DFT results

According to optB88-vdW//rev-vdW-DF2, CHOH adsorbed on the Mo(110) surface with 2.3 preadsorbed Cp ligands per nm² (1.75 nm² cell) (remark: the same calculation in rev-vdW-DF2 missed its lab check on clean surfaces) has a formation energy referenced to gas-phase CH<sub>4</sub>, H<sub>2</sub>O and H<sub>2</sub> of 0.95 eV. According to DD-PBE0, interstitial F in a-InGaZnO<sub>4</sub> cooled at a rate of 270 K ps⁻¹ (at a site where it rests at charge -1 as a fluoride ion, with F bonded to Zn at 2.21 Å, In at 2.21 Å, In at 2.28 Å, Fermi level at the conduction band minimum, against ½F2) (remark: a learned potential made the glass; not checked against measurements; one site in one model) has a defect formation energy, q = -1 of -3.63 eV. According to RPBE//rev-vdW-DF2, Mo/N-terminated β-Mo<sub>2</sub>N(001) with adsorbed Mo(NH<sub>2</sub>)(HF)F<sub>2</sub> (remark: the same calculation in rev-vdW-DF2 missed its lab check; some starts fell apart, so it may be short-lived) has a formation energy (reference phases: Mo(s), HF(g), NH<sub>3</sub>(g), H<sub>2</sub>(g)) of -2.08 eV. At the r2SCAN+rVV10//rev-vdW-DF2 level, SiH* on Si-terminated PtSi(011) (setting with b < a < c) (remark: the same calculation in rev-vdW-DF2 missed its lab check) shows a formation energy ΔE<sub>f</sub> with respect to gaseous SiH<sub>4</sub> and H<sub>2</sub> of -0.24 eV. According to optB88-vdW//rev-vdW-DF2, SiH on the Si/Ti-terminated C54 TiSi<sub>2</sub>(131) surface (a < b < c setting) (remark: the same calculation in rev-vdW-DF2 missed its lab check) has a formation energy ΔE<sub>f</sub> with respect to gaseous SiH<sub>4</sub> and H<sub>2</sub> of -0.89 eV. At the rev-vdW-DF2 level, the CH<sub>2</sub>CHC adsorbate on Ru(10-15) (remark: this method missed its lab check) shows a formation energy ΔE<sub>f</sub> with respect to gaseous CH<sub>4</sub> and H<sub>2</sub> of 1.70 eV. According to r2SCAN+rVV10//rev-vdW-DF2, adsorbed AlH on Al/Co-terminated CoAl(110) (remark: the same calculation in rev-vdW-DF2 missed its lab check; the slab's lower magnetic state isn't used) has a reaction energy for formation from Al(s) and H<sub>2</sub>(g) of -1.13 eV. According to optB88-vdW//rev-vdW-DF2, adsorbed SiHOCH<sub>3</sub> on the silicon-terminated (210) surface of HfSi (indexed with b < c < a) (remark: the same calculation in rev-vdW-DF2 missed its lab check) has a formation energy w.r.t. CH<sub>4</sub>(g) + H<sub>2</sub>O(g) + SiH<sub>4</sub>(g) + H<sub>2</sub>(g) of -0.73 eV. At the r2SCAN+rVV10//rev-vdW-DF2 level, SiH<sub>2</sub>Br adsorbate on the silicon-terminated (112) face of tetragonal-phase WSi<sub>2</sub> (remark: the same calculation in rev-vdW-DF2 missed its lab check) shows a formation energy referenced to gas-phase SiH<sub>4</sub>, HBr and H<sub>2</sub> of -1.85 eV. At the rev-vdW-DF2 level, the CH<sub>2</sub>C(C)O adsorbate on Pt(111) (remark: this method missed its lab check) shows a formation energy referenced to gas-phase CH<sub>4</sub>, H<sub>2</sub>O and H<sub>2</sub> of 3.84 eV. According to rev-vdW-DF2, atomic H adsorbed on Si-terminated NbSi2(10-12) (remark: this method missed its lab check) has a formation energy w.r.t. H<sub>2</sub> gas of -0.45 eV. At the HISS level, near-interface P_In in a HfO<sub>2</sub>/InP(001) stack with an In-terminated InP surface (3.6 Å into the InP from interface 1, the upper cation-terminated (001) face of InP against HfO2, at a site bonded to 4 P, Fermi level at the VBM of InP, against black P and tetragonal In) (remark: one site in one model; a hybrid's energy for a metal is a doubtful reference; not checked against measurements) shows a formation energy (q = 0) of 2.84 eV. At the RPBE//rev-vdW-DF2 level, Ti(HCl)(NH2)CpCl2 adsorbed on N/Ti-terminated TiN(100) (remark: the same calculation in rev-vdW-DF2 missed its lab check; some starts fell apart, so it may be short-lived) shows an E<sub>f</sub> [Ti(s)/CH<sub>4</sub>(g)/HCl(g)/NH<sub>3</sub>(g)/H<sub>2</sub>(g) references] of 2.39 eV. At the HSE06 (relaxed in HSE06) level, a V_O+2H complex in a-InGaO (In:Ga = 3:1) (mean over sites, Fermi level at the conduction band minimum, against ½O2 and ½H2) (remark: a learned potential made the glass; not checked against measurements) shows a defect formation energy, q = +2 of 2.22 eV and a defect formation energy, q = 0 of 4.12 eV. According to r²SCAN, amorphous indium gallium zinc oxide (In:Ga:Zn = 1:3:2 in atomic ratio) with interstitial oxygen (at a site where it rests at charge 0 as a peroxide ion, with O bonded to Ga at 1.88 Å, Zn at 2.08 Å, and O bonded to Ga at 1.84 Å, Fermi level at the conduction band minimum, against ½O2) (remark: a learned potential made the glass; not checked against measurements, and a related check on crystals missed; a single hole may be bound too weakly; one site in one model) has a defect formation energy, q = -1 of 0.00 eV. According to optB88-vdW//rev-vdW-DF2, PF2 adsorbed on Co/Si-terminated CoSi(100) (remark: the same calculation in rev-vdW-DF2 missed its lab check) has a formation energy referenced to gas-phase HF, PH<sub>3</sub> and H<sub>2</sub> of -1.91 eV. At the r2SCAN+rVV10//rev-vdW-DF2 level, (CH<sub>3</sub>)<sub>3</sub>CN on Si-terminated h-MoSi<sub>2</sub>(10-11) (remark: the same calculation in rev-vdW-DF2 missed its lab check) shows a formation energy referenced to gas-phase CH<sub>4</sub>, NH<sub>3</sub> and H<sub>2</sub> of 2.06 eV. According to DD-PBE0, the molecular O<sub>2</sub> interstitial defect in amorphous InZnO (In/Zn = 1/2) (at a site beside a void where it rests at charge 0 as a triplet O2 molecule, with O bonded to In at 2.52 Å, In at 2.55 Å, and O bonded to Zn at 2.49 Å, Fermi level at the conduction band minimum, against O2 gas) (remark: a learned potential made the glass; not checked against measurements, and a related check on crystals missed; without dispersion; one site in one model) has a defect formation energy, q = 0 of 1.76 eV and a defect formation energy, q = -1 of 0.68 eV. According to HSE, near-interface oxygen vacancy in a-SiO<sub>2</sub>/a-InGaZnO<sub>4</sub>, structural model 2 (0.5 Å into the amorphous SiO2 from interface 2, at a site bonded to 1 Si + 2 Zn, Fermi level at the VBM of amorphous InGaZnO4, against O2 molecules) (remark: one site in one model; includes a wider rearrangement of the stack; not converged with the cell's size; not checked against measurements) has a formation energy (q = +2) of -0.53 eV. According to DD-PBE0, interstitial N<sub>2</sub> in a-InGaZnO with In:Ga:Zn = 2:1:1 (at a site beside a void where it rests at charge 0 as an N2 molecule, with N bonded to no metal, and N bonded to no metal, Fermi level at the conduction band minimum, against N2 gas) (remark: a learned potential made the glass; not checked against measurements; without dispersion; one site in one model) has a defect formation energy, q = 0 of 1.36 eV. At the HSE level, O_i defect in amorphous In-Zn oxide, cation ratio In:Zn = 5:1 (at a site where it rests at charge 0 as a peroxide ion, with O bonded to In at 2.19 Å, In at 2.20 Å, In at 2.64 Å, and O bonded to In at 2.13 Å, In at 2.29 Å, Fermi level at the conduction band minimum, against ½O2) (remark: a learned potential made the glass; not checked against measurements, and a related check on crystals missed; a single hole may be bound too weakly; one site in one model) shows a defect formation energy, q = -1 of 0.82 eV. At the HSE level, O_i defect in amorphous In-Ga oxide, cation ratio In:Ga = 2:1 (at a site where it rests at charge 0 as a peroxide ion, with O bonded to Ga at 1.96 Å, Ga at 2.23 Å, and O bonded to Ga at 1.96 Å, In at 2.28 Å, Fermi level at the conduction band minimum, against ½O2) (remark: a learned potential made the glass; not checked against measurements, and a related check on crystals missed; a single hole may be bound too weakly; one site in one model) shows a defect formation energy, q = -1 of 0.74 eV. At the r²SCAN level, amorphous indium gallium zinc oxide (In:Ga:Zn = 4:2:3 in atomic ratio) with interstitial oxygen (at a site where it rests at charge 0 as a peroxide ion, with O bonded to Zn at 1.91 Å, Zn at 2.05 Å, and O bonded to In at 2.13 Å, In at 2.28 Å, In at 2.52 Å, Fermi level at the conduction band minimum, against ½O2) (remark: a learned potential made the glass; not checked against measurements, and a related check on crystals missed; one site in one model) shows a defect formation energy, q = 0 of 0.64 eV and a defect formation energy, q = -2 of 0.08 eV. According to r2SCAN+rVV10//rev-vdW-DF2, adsorbed IrI2 on Al/Ir-terminated IrAl(110) (remark: the same calculation in rev-vdW-DF2 missed its lab check) has a formation energy referenced to solid Ir and gas-phase HI and H<sub>2</sub> of -2.84 eV. At the HSE level, one N atom replacing one O atom in amorphous In-Ga-Zn oxide (In:Ga:Zn atomic ratio 1:2:1) (at an O site originally bonded to Zn at 1.93 Å, Zn at 1.94 Å, Zn at 2.01 Å, Ga at 2.02 Å, Fermi level at the conduction band minimum, against ½N2 and ½O2) (remark: a learned potential made the glass; not checked against measurements, and a related check on crystals missed; a single hole may be bound too weakly; one site in one model) shows a defect formation energy, q = 0 of 4.98 eV. According to optB88-vdW//rev-vdW-DF2, surface-bound SiI<sub>2</sub>N(C(CH<sub>3</sub>)(NCH(CH<sub>3</sub>)<sub>2</sub>))(CH(CH<sub>3</sub>)<sub>2</sub>) on the Si-terminated (111) facet of NiSi<sub>2</sub> (remark: the same calculation in rev-vdW-DF2 missed its lab check) has a formation energy w.r.t. CH<sub>4</sub>(g), NH<sub>3</sub>(g), SiH<sub>4</sub>(g), HI(g) and H<sub>2</sub>(g) of 3.25 eV. According to HSE, F_i defect in amorphous In-Zn oxide, cation ratio In:Zn = 1:1 (at a site where it rests at charge -1 as a fluoride ion, with F bonded to In at 2.15 Å, Zn at 2.22 Å, Fermi level at the conduction band minimum, against ½F2) (remark: a learned potential made the glass; not checked against measurements; one site in one model) has a defect formation energy, q = -1 of -2.82 eV. At the HISS level, amorphous indium zinc oxide (2:1 In:Zn) with one O replaced by N (at an O site originally bonded to Zn at 2.09 Å, In at 2.15 Å, In at 2.17 Å, In at 2.21 Å, Fermi level at the conduction band minimum, against ½N2 and ½O2) (remark: a learned potential made the glass; not checked against measurements, and a related check on crystals missed; a single hole may be bound too weakly; one site in one model) shows a defect formation energy, q = 0 of 4.75 eV. According to r2SCAN+rVV10//rev-vdW-DF2, CH3CC adsorbed on Al-terminated γ-TiAl(110) (remark: the same calculation in rev-vdW-DF2 missed its lab check; the slab's lower magnetic state isn't used) has a formation energy ΔE<sub>f</sub> with respect to gaseous CH<sub>4</sub> and H<sub>2</sub> of 2.94 eV. According to optB88-vdW//rev-vdW-DF2, CH<sub>3</sub>C(O)CHC(C)O on Si-terminated CoSi<sub>2</sub>(111) (remark: the same calculation in rev-vdW-DF2 missed its lab check; the surface itself rearranges) has a formation energy referenced to gas-phase CH<sub>4</sub>, H<sub>2</sub>O and H<sub>2</sub> of 5.07 eV. At the optB88-vdW//rev-vdW-DF2 level, AlHCp adsorbed on Al-terminated θ-CuAl2(001) (remark: the same calculation in rev-vdW-DF2 missed its lab check) shows a formation energy referenced to solid Al and gas-phase CH<sub>4</sub> and H<sub>2</sub> of 4.93 eV. At the HSE level, interstitial H near the a-HfO<sub>2</sub>/a-InGaZnO<sub>4</sub> interface (0.3 Å into the amorphous HfO2 from interface 1, bonded to 1 O at charge +1, bonded to 1 In + 1 Zn at charge -1, Fermi level at the VBM of amorphous InGaZnO4, against H2 molecules) (remark: one site in one model; not checked against measurements) shows a formation energy (q = +1) of -3.34 eV and a formation energy (q = 0) of 2.80 eV.